## CuAu-type In$_{0.5}$Ga$_{0.5}$As, Ga vacancy paired with H at an interstitial site, In and Ga in alternate (001) planes (the real alloy is mostly random), charge -2, atom: As with 1 Ga at 2.42 Å and 2 In at 2.60 Å, 2.3 Å from the defect
HSE06 ΔSCF on r2SCAN geometries results
remark: such values missed their lab check; one k-point can split like atoms by about 0.3 eV
ΔE$_B$(As 3d) relative to the perfect crystal: -1.01 eV